LaPtGe₂ (Cmcm), (001) face, film 8.8 angstroms in thickness by r2SCAN+SOC → density of states N(E) averaged over approximately EF ± 0.2 eV 0.447 states/eV per atom
CrP₄ (C2/c), (001) face, film 10.6 angstroms in thickness by HSE06 (remark: doubtful) → computed band-gap energy 0.00 eV
Ta2MoRh9 (P4/mmm), neutral Rh vacancy (site 2 of 4), 48-atom cell by r2SCAN+SOC → density of states N(E) averaged over approximately EF ± 0.4 eV 0.614 states/eV per atom
ordered InP₀.₅Sb₀.₅ (Cm), (010) face, film 4.4 angstroms in thickness by HSE06 → computed minimum direct energy gap 2.253 eV
CsAcS₂ (R3̄m), (112̄0) face, film 8.9 angstroms in thickness by HLE17 → valence band maximum below the vacuum level 5.01 eV
Mg₃V₂O₈ (R3̄m), (0001) face, film 4.6 angstroms in thickness by LDA → electron affinity (EA) 3.72 eV
Pd₅Zn₄Al (P4/mmm), (110) face, film 8.8 angstroms in thickness by r2SCAN → surface formation energy 1.30 J/m²
V₂WMo₂ (R3̄m) by r2SCAN+rVV10 → volume 14.6 Å3/atom
full-Heusler Ni₂MnSn, (110) face, film 4.2 angstroms in thickness by PBEsol → computed band-gap energy 0.00 eV
Si₂Te, V_Si⁰ (next to 2 Si and 2 Te) in a sheet, periodic cell with 24 atoms by r2SCAN+SOC (remark: doubtful) → work function 4.16 eV
TaTi₇N₄ (Immm), small pair separation by r2SCAN+SOC → density of states N(E) averaged over approximately EF ± 0.4 eV 0.459 states/eV per atom
In2AlPAs2 (Pm) by BEEF-vdW → absorption edge at α = 10 μm⁻¹ 2.001 eV, reflectance at 589 nm 37.60 %, refractive index at a wavelength of 589 nm 4.073, 589 nm extinction coefficient 0.612, refractive index at a wavelength of 193 nm 1.066, 193 nm extinction coefficient 2.470
AuCuTeSe₃ (P2₁/m) by HISS (remark: doubtful) → computed largest eigenvalue gap in the neighborhood of the Fermi level 0.566 eV, computed highest occupied to lowest unoccupied eigenvalue gap 0.566 eV
Cu₂Ag₂TiTe₄ (C2) by PET-OMat-S (machine-learned potential) → transverse sound velocity vt of the polycrystalline aggregate 1.648 km s⁻¹, θD^el 183.5 K
Y₃Rh₂Ag (P4/mmm) by PBEsol → bulk modulus 99 GPa
Ti₅Co₆Cu (Immm) by PBEsol+DMFT → highest long-lived on-site d-electron moment in the paramagnetic (PM) phase 0.273 Bohr magnetons, largest instantaneous d-electron local moment 1.617 Bohr magnetons, effective mass enhancement 1.421